We ran PBEsol on HSE06 geometries on a nearest-neighbor P_N–F_N pair in wurtzite GaN (charge +1, spin 1/2, about C1 symmetry, nucleus: Ga with 3 N at 1.94 Å and 1 P at 2.25 Å, 3.6 Å from the atom with the most spin) (remark: this charge is never the stable one) and found that its quadrupole coupling eQVzz/h of ⁶⁹Ga is 5.18 MHz and its net spin on the atom (in its Voronoi cell) is 0.010 electrons.